Computed values

PBE+D3(BJ) gives a neutral Mo vacancy (site 2 of 3) in MoSSe (Cm) (27-atom cell, from the pure elements) a ΔE_f of 6.73 eV.

r2SCAN+D3(BJ) gives a nanosheet of InGaSe2 (R3m, No. 160) (1 layer) (remark: doubtful: it includes the strain energy of another functional's geometry) a heat of formation of -0.59 eV atom⁻¹.

SevenNet-l3i5+D3(BJ) (machine-learned potential) gives WMo3S8 (Pm, No. 6) (remark: without LO-TO splitting) a top zone-centre optical mode of 458 1/cm.

r2SCAN+D3(BJ) predicts that a nanosheet of ZrSnS4 (P2/m, No. 10) (2 layers) has a CBM depth below vacuum of 6.33 eV.

DFT-PBE predicts that Al_Co^{0} in Mn2CoAl (F-43m, No. 216) (32-atom cell, from the pure elements) (remark: doubtful: it includes the strain energy of another functional's geometry) has a ΔE_f of 0.26 eV.

DFT-PBE predicts that a nanosheet of Pb4SSe2Te has a unit cell dimension a of 4.421 angstrom, a b lattice parameter of 8.964 angstrom, an average nearest-neighbor distance ⟨d_NN⟩ of 2.826 angstrom, a thickness between the outermost atoms of 3.167 angstrom and an avg. distance from Pb to its 5 NNs of 3.093 angstrom.

DFT-r2SCAN gives the (10-10) surface of MnPdGe (P-62m) (16.0 Å film) a magnetic moment of 1.21 μB per atom.

DFT-PBE predicts that a Sc5InN6(010) slab (Cmmm, No. 65) (20.5 Å film) has a surface energy γ of 1.14 J/m2.

SevenNet-0 (machine-learned potential) predicts that Pt_Ag in AgCuIn4 (I422, No. 97) (1 in 4) has an energy of substitution of -1.28 eV.

DFT-PBE gives Hg5Se2Te3 (R3m, No. 160) a heat of formation of -0.17 eV atom⁻¹.

PBE+D3 gives a PbSiC2(11-20) slab (R3m, No. 160) (5.1 Å film) a vacuum work function of 4.59 eV.

SevenNet-0+D3(BJ) (machine-learned potential) gives V_O^{0} (site 2 of 3) in Sn3GeO8 (Cmmm, No. 65) (24-atom cell, from the pure elements) a ΔE_f of 4.16 eV.

DFT-PBE gives a (110) film of Fe3Ni2 (about 8 Å thick ({321} on the underlying cubic axes), with Ru for the outermost Fe) a vacuum work function of 4.69 eV.

PET-OMAD-S (machine-learned potential) gives ScGaN2 (P3m1) a mean atomic volume of 12.8 Å^3/atom.

rSCAN gives Sb_Sn (site 2 of 3) in Ir5Sn7 (I4mm, No. 107) (4.76% Sb) (remark: doubtful) a density of states N(E) averaged over approximately E_F ± 0.4 eV of 0.282 states/eV per atom.

PET-OMat-S (machine-learned potential) predicts that Fe2Ni2AsP (R-3m, No. 166) has a bulk modulus of 172 GPa.